With r²SCAN+U, we obtain for Ca3Mg2Fe(CO3)6 in P-1 (at a temperature of 300 K) a third-order force as a percentage of the second-order force for classical thermal displacements of 13 and a percent of heat-carrying phonon scattering due to four-phonon processes of 15.

With r²SCAN with spin–orbit coupling, we obtain for Sb4Se3 in R-3m (remark: The undoped crystal's own electrons and holes change the coefficient by 10 μV/K or more up to 10¹⁹ per cm³ at 300 K, up to 10²⁰ at 600 K and up to 10²⁰ at 900 K, and the second set's often at heavier doping and lower temperature too. Those values hang on the gap, and on giving electrons and holes the same relaxation time. r2SCAN usually makes a gap too narrow. HSE06 gives these bands a gap of 0.04 eV) an intrinsic thermopower at 300 K with a scattering rate proportional to the density of states of 113 μV/K, an intrinsic thermopower at 600 K with a scattering rate proportional to the density of states of 68 μV/K and an intrinsic thermopower at 900 K with a scattering rate proportional to the density of states of 42 μV/K.